Computed values

We ran r²SCAN+U on CoY3O6 (Cmc2_1) and found that its energy above the ground-state hull is 33 meV per atom.
We ran r²SCAN with HSE06 band edges on the W self-interstitial (W_i) in WY2O6 (P2_12_12_1) (Δμ at the growth limit of lowest defect ΔHf) (remark: further charges may be stable; From another starting structure this defect rearranged the whole cell, so a lower form exists, its energies are upper limits, and its levels may be wrong) and found that its E_form at the VBM (q = +3) is -6.02 eV, its E_form at the VBM (q = +2) is -3.37 eV, its E_form at the VBM (q = +1) is 0.17 eV and its E_form at the VBM (q = 0) is 4.30 eV.
We ran r²SCAN on BiPt5Ni (P4/mmm) and found that its band center ε_3d − EF of occupied Ni states is -2.54 eV, its band center ε_5d − EF of occupied Pt states is -3.29 eV and its band center ε_6s − EF of occupied Bi states is -11.44 eV.
When CrTiSe4 (P2/m) is calculated with r²SCAN + spin-orbit coupling, the orbital magnetic moment of chromium with spins along the b axis is -0.002 μ_B, the orbital magnetic moment of titanium with spins along the b axis is 0.003 μ_B, the local orbital moment on Cr with [1 0 0.87] as the spin quantisation axis is -0.003 μ_B and the local orbital moment on Ti with [1 0 0.87] as the spin quantisation axis is 0.002 μ_B.